Calculated properties

hybrid DFT (HSE06) gives Li$_4$GeO$_4$(110) [No. 63] (top layer Li, then 2 Li, from the bulk band edges) an ionization potential of 6.25 eV.
hybrid DFT (HSE06) predicts that the (210) surface of Ca3BN3 [P4/mmm] (ending in half a plane of Ca2N over CaBN2, from the bulk band edges) has an electron affinity of 1.18 eV.
r²SCAN+rVV10 gives a neutral sulfur vacancy (V$_{\mathrm{S}}$) in anorpiment (As$_2$S$_3$) (under S-rich conditions, 2i site with fractional coordinates 0.1, 0.08, 0.12) a unrelaxed formation energy of 1.79 eV and a change of net moment of 0.0 μB.
r²SCAN with HSE06 band edges predicts that a scandium-for-beryllium substitution (Sc$_{\mathrm{Be}}$) in BeCN$_2$ [No. 122] has a unpaired electrons (charge +1) of 0.00, a unpaired electrons (charge -1) of 0.00, a unpaired electrons (charge -2) of 1 and a unpaired electrons (charge -3) of 0.00.
DFT (r2SCAN) gives the (110) surface of MgSO4 [Cmcm] (ending in half a plane of Mg over O, from the bulk band edges) an electron affinity of 0.96 eV.
DFT (r2SCAN) predicts that SrAs$_2$O$_6$(10-11) [No. 193] (top layer O, then O and As, from the bulk band edges) has an electron affinity of 3.79 eV.
DFT (r2SCAN) predicts that the (10-11) surface of CaScMg6 [P-6m2] (ending in 2 Mg over 2 Mg and ScMg and, on the other side, ending in CaMg over ScMg) has a mean surface energy of 0.87 J/m² and a mean tensile surface stress averaged over directions of 0.8 N/m.
hybrid DFT (HSE06) gives Ba$_4$Si$_3$Br$_2$(100) [No. 14] (top layer Br, then Br, from the bulk band edges) an electron affinity of 3.30 eV.
r²SCAN with HSE06 band edges gives a cobalt-for-zinc substitution (Co$_{\mathrm{Zn}}$) in wurtz-kesterite Cu$_2$ZnSiS$_4$ (in the growth environment that most promotes this defect) (remark: Its formation energy is below zero at every Fermi level, so either the crystal takes up this defect in bulk, or a competing phase that would limit it isn't listed) a formation energy with Fermi level in mid gap of -0.13 eV.
r²SCAN+rVV10 with HSE06 band edges gives S vacancy in SnS2 [R-3m] (site 6c at 0 0 0.14) (remark: further charges may be stable) a transition level above valence band (+2/+1) of 1.31 eV, a transition level below conduction band (+2/+1) of 0.96 eV, a transition level above valence band (+1/0) of 1.39 eV and a transition level below conduction band (+1/0) of 0.88 eV.
r²SCAN+rVV10 gives SiAsTe$_3$(10-17) [No. 148] (top layer Te, then Te (out of SiTe), Si (out of SiTe), As, Te and Te, from the bulk band edges) an ionization potential of 4.90 eV.
DFT (r2SCAN) predicts that the (10-11) surface of MnPd$_5$ intermetallic [No. 189] (top layer Mn, then Pd) has a work function of 4.32 eV.